Calculated properties

compound & space group & theory & computed smallest direct gap [eV] \\
\hline
HgZn$_{2}$Te$_{3}$ & Imm2 & HSE & 1.273 \\